Computed values

Sr3EuMg4Bi8 in Amm2 was studied in r2SCAN, where its volume equals 31.9 Å³ per atom.
Os2SiGe in P21 was studied in SevenNet-0 (machine-learned potential), where its volume equals 14.3 Å³ per atom.
Au3Ag2In in P-6m2 was studied in PBEsol, where its volume equals 17.7 Å³ per atom.
Within HSE06, MgCd2Se3 in Imm2 is found to have a volume of 28.1 Å³ per atom.
Within MACE-MPA-0+D3(BJ) (machine-learned potential), AgZnAsO4 in I-4 is found to have a volume of 15.0 Å³ per atom.
Within EAM (force field), Co2Al3 in P-3m1 is found to have a volume of 15.5 Å³ per atom.
Within BEEF-vdW, SrAu2SnS4 in I222 is found to have a volume of 27.5 Å³ per atom.
Within SevenNet-0 (machine-learned potential), TiV3Pd8 in C2/m is found to have a volume of 14.9 Å³ per atom.
PtPdNi2Si4 in Pm was studied in PBEsol, where its volume equals 13.3 Å³ per atom.
CaAlGaB2O7 in R3c was studied in r2SCAN, where its volume equals 13.4 Å³ per atom.
Ge4SSe2Te in Pm was studied in r2SCAN+rVV10+SOC, where its volume equals 24.3 Å³ per atom.
Within r2SCAN, CaYIr in F-43m is found to have a volume of 26.0 Å³ per atom.